IrPdZnIn [F-43m, No. 216]
functional: r2SCAN meta-GGA
colour CIELAB (L*): 80
colour CIELAB (a*): -4
colour CIELAB (b*): 10
colour CIELAB (C*): 11